- WC (tungsten carbide) (space group P-6m2), B trapped at a vacancy of C, 6 W and 2 C around the boron atom: r2SCAN meta-GGA lowest of the three local vibrational mode energies of B (host atoms fixed) 83 meV, energy quantum of the second-highest of the three localised boron vibrations with the host held fixed 83 meV, energy of the highest of the three local vibrational modes of B in a frozen host lattice 93 meV